Calculated properties

Pca2_1 HfO₂ (001) slab in vacuum (6 cation layers), c-axis polarization, (1×2) surface cell, passivated with 2 OH⁻ at the positive polar face and 2 H⁺ at the negative polar face, 1 Al on Hf sites plus 1 F on O sites in a 52 Å² cell, dopants in the top cation layer at the negative polar face; r2SCAN+rVV10 (remark: this method missed its lab check; includes a rearrangement of a face with the dopants in the middle); Al segregation energy ΔE_seg (mid-film reference, negative when energetically preferred) -1.308 eV per Al